Compound & Symmetry & System & Theory & Remark & Result \\
\hline
TaCuZn$_{2}$ & P4mm, #99 & (110) surface plane, slab thickness = 4.0 Å & vdW-DF-cx & - & surface energy per unit area 2.23 J m-2 \\
Ca$_{2}$H$_{3}$F & Pmc2$_{1}$, #26 & - & SevenNet-l3i5+D3(BJ) (machine-learned potential) & - & transverse elastic wave velocity in the polycrystal 3.353 km s⁻¹; Debye characteristic temperature from elastic data 486.8 K \\
Ba2IrO6 & Fm-3m & (110) surface, 11.4 Å film & DFT-HSE06 & - & work function φ 5.45 eV \\
CaSb & R3m, #160 & - & DFT-r2SCAN & - & a 4.886 Å; c-axis lattice parameter 19.20 Å; density ρ 4.061 g/cm³; average nearest-neighbor distance ⟨d$_{NN}$⟩ 3.077 Å; smallest interatomic separation 2.962 Å \\
MnCo$_{3}$Ga$_{2}$ & Cmmm, #65 & neutral Ga-on-Mn antisite defect, pure-element reservoirs, 24-atom supercell & r²SCAN+rVV10 & doubtful: it includes the strain energy of another functional's geometry & E$_{form}$ -0.02 eV \\
Ca$_{2}$ZrO$_{4}$ & Pbam, #55 & (010) surface plane, slab thickness = 19.6 Å & SCAN+rVV10 & - & ionization potential 5.11 eV \\
Ti$_{2}$FeRh$_{5}$B$_{2}$ & P4/mbm, #127 & neutral Ti-site vacancy, cell size N$_{atoms}$ = 40 & r²SCAN+rVV10 & - & D(E) averaged from about 0.4 eV below to about 0.4 eV above E$_{F}$ 0.550 states/eV per atom; maximum spin magnetic moment on a single atom 3.453 μ_B \\
NaAgIn2Te4 & I-42m & Cd substituting for In, 1 in 8 & SOGGA11 & doubtful: it includes the strain energy of another functional's geometry & ΔE$_{sub}$ 0.63 eV \\
K$_{2}$SrNiN$_{6}$O$_{12}$ & Fm-3, #202 & neutral N-site vacancy, cell size N$_{atoms}$ = 44 & DFT-HSE06 & - & maximum spin magnetic moment on a single atom 1.597 μ_B \\
Sc$_{3}$Cu & Pnma, #62 & - & DFT-PBEsol & - & atomic volume 20.1 A^3/atom \\
Mg$_{6}$MnFeO$_{8}$ & P4/mmm, #123 & - & DFT-PBEsol & - & D(E) averaged from about 0.4 eV below to about 0.4 eV above E$_{F}$ 0.221 states/eV per atom; spin polarization near the Fermi level 83.32 %; maximum spin magnetic moment on a single atom 4.076 μ_B \\
Pb2FeBiO6 & C2/m & (010) surface, 11.3 Å film & r²SCAN+rVV10 & not the ground state & electron affinity (EA) 4.85 eV \\